With PBE, we obtain for a (10-10)-oriented O1-lithium titanium disulfide surface (8.8 Å film) a work function of 4.72 eV. Calculations on a freestanding sheet of tin monoxide (#31) (4 layers) with r2SCAN yield an ionization energy of 5.22 eV. As measured, SnO (P4/nmm) has an ionisation energy of 4.65 eV (film, p-type, measured in air, photoelectron spectroscopy in air). Calculations on Br substituting for Se (site 2 of 6) in a sheet of Zr3HfSe8 (1 in 24) with r2SCAN yield a lattice constant a of 3.798 Å, a lattice constant b of 10.73 Å, a height between the outermost atoms of 6.122 Å, a mean distance from the doped site to its 4 nearest neighbours of 2.921 Å and a change in area per atom of 0.769 %. Calculations on a (11-20)-oriented CdZnTe2 surface (#160) (6.8 Å film) with HSE06@PBE yield an ionization energy of 5.74 eV. Calculations on a sheet of BN (P-6m2) (1 layer) with LDA yield an ionization energy of 6.18 eV. Calculations on a freestanding sheet of massicot (lead(II) oxide) (2 layers) with rVV10 yield an ionization energy of 4.87 eV. With r2SCAN, we obtain for neutral v_In (site 1 of 2) in Ni6In2BiSb (#3) (30-atom cell) a density of states within about 0.4 eV of the Fermi level of 0.636 states/eV per atom. Calculations on neutral v_Zr in ZrTiS2Se2 (#164) (24-atom cell, from the pure elements) with LDA (remark: doubtful: it includes the strain energy of another functional's geometry) yield a defect formation energy of 8.94 eV. Calculations on a (010)-oriented CoPtNi surface (#44) (3.6 Å film) with PBE yield a net moment of 1.08 μB/atom. Calculations on a freestanding sheet of Ge8Te5Se3 with LDA yield a hole mass (harmonic mean over directions) of 0.120 m_e and an energy of mixing from GeTe and GeSe as such sheets of 9.329 meV/atom. Calculations on a (100)-oriented WMoSi4 surface (#12) (7.9 Å film) with PBE yield a work function of 4.48 eV. With PBE+D3(BJ), we obtain for neutral v_Se (site 2 of 5) in HfTi4Se10 (#164) (45-atom cell, from the pure elements) a defect formation energy of 2.41 eV.